Compound; Functional; Remark; 0 K thermochemical limit for the reaction [eV]
the gas-phase dissociative ionization e⁻ + AuMe(PH3) → Au(PH3) + CH3⁺ + 2 e⁻; r2SCAN-D4//ωB97X-D3(BJ); not checked against measurements; 13.20
dissociative electron attachment to gas-phase SiHFClBr yielding H⁻ and SiFClBr; ωB97M-V//ωB97X-D3(BJ); not checked against measurements; 3.21